Calculated properties

Crystal & Method & Spacing [Å] \\
\hline
Pt (111)/tungsten carbide-structured TaN (10−10) & r2SCAN+rVV10 & 1.99 \\
La(001) on Hf-ended SrHfO3(010) (orthorhombic perovskite structure) & r2SCAN+rVV10 & 2.03 \\